DFT results

## Rb2CeErSe4 (space group P2/m)
r2SCAN+rVV10 results
remark: 4f levels left out
calculated least direct gap: 0.93 eV

## orthorhombic RhRbCs2O2 (space group Pnnm)
HSE06 hybrid DFT results
calculated least direct gap: 2.67 eV

## trigonal IrSrSiO6 (space group P312)
HSE06 hybrid DFT results
calculated least direct gap: 1.67 eV

## SrCuHg2F8 (space group P-1)
HSE06 hybrid DFT results
calculated least direct gap: 4.06 eV
calculated band gap with spin-orbit coupling: 3.87 eV